[LDA (VWN)] tetragonal Ce1 Co2 Ge2 in I4/mmm: net magnetic moment = 0.00 μB per atom